According to DFT (r2SCAN), HfTaPdSb$_3$ in I2$_1$2$_1$2$_1$, no. 24 has a mean interatomic distance between hafnium and its 9 nearest neighbouring atoms of 2.947 Å.